formula  system  theory  remark  work-function modification Δϕ due to the coating [eV]
clean cobalt (0001) surface  ordered monolayer of the phosphonic acid C11H23O3P (R-PO(OH)2 → RPO3H* + ½ H2, R = undec-10-enyl), 4.76 molecules per nm², 1 per cell  optB88-vdW on rev-vdW-DF2 geometries  this kind of calculation missed its lab check; such changes were mostly too negative; noisy by about 0.05 eV  -1.29